First-principles data

1. atomic H on Cp-precovered Ru(0001) (1.9 Cp/nm²), 1.59 nm² cell: RPBE//rev-vdW-DF2 (remark: the same calculation in rev-vdW-DF2 missed its lab check on clean surfaces; the clean surface's cell may differ in width) change in adsorption energy from the clean surface (positive if weaker) 0.04 eV
2. MoCl4 adsorbed on Mo(110) precovered with 6.2 O per nm², 1.12 nm² cell: r²SCAN+rVV10//rev-vdW-DF2 (remark: the same calculation in rev-vdW-DF2 missed its lab check on clean surfaces; the layer rearranges into a higher form than its reference, and a lower one may exist; it may split as it lands; an adsorbed state may be short-lived) change in adsorption energy from the clean surface (positive if weaker) 1.12 eV
3. H adatom on Rh(111) precovered with 7.6 H atoms per nm², 1.57 nm² cell: optB88-vdW//rev-vdW-DF2 (remark: the same calculation in rev-vdW-DF2 missed its lab check on clean surfaces; the clean surface's cell may differ in width) change in adsorption energy from the clean surface (positive if weaker) 0.03 eV